DFT results

Q: What does r2SCAN+SOC give for a neutral Rh-on-Ir antisite (site 1 of 2) in Y2Ir4RhB4 (Fmmm, No. 69) (supercell of 33 atoms)?
A: The D(E) averaged from about 0.4 eV below to about 0.4 eV above E_F is 0.265 states/eV per atom.

Q: What does hybrid DFT (HSE06) give for the neutral Li interstitial in Sc2CrH6 (Fm-3m, No. 225) (36-atom host supercell, chemical potentials taken from the elemental phases) (remark: doubtful: it includes the strain energy of another functional's geometry)?
A: The E_form is 0.8 eV.

Task: estimate the DFT-PBEsol result for a (100)-oriented surface of barium zincate (BaZnO2) (Pna2_1, No. 33) (d_slab = 6.3 Å).
Answer: E_vac − E_CBM 1.3 eV

Q: What does DFT (r2SCAN) give for a neutral vacant Ta site (site 1 of 2) in LuScTa2O8 (P2, No. 3) (supercell of 24 atoms)?
A: The computed largest energy gap near the Fermi level is 2.924 eV and the computed E_LUMO − E_HOMO is 0.380 eV.

Q: What does hybrid DFT (HSE06) give for a CaBe2N2(100) slab (I4/mcm, No. 140) (d_slab = 8.3 Å)?
A: The ionization potential is 5.5 eV.

Task: estimate the HSE06+D3(BJ) result for a sheet of La2PbI2 (P-3m1) (2 layers).
Answer: electron band mass 0.25 mₑ

Q: What does DFT (r2SCAN) give for NbPd14Ag (P4/mmm, No. 123)?
A: The D(E) averaged from about 0.4 eV below to about 0.4 eV above E_F is 1.015 states/eV per atom.

Q: What does HISS give for a (110) surface slab of Ti6C5 (thickness ~9 Å, Zr replacing the outermost Ti atoms)?
A: The WF is 2.2 eV.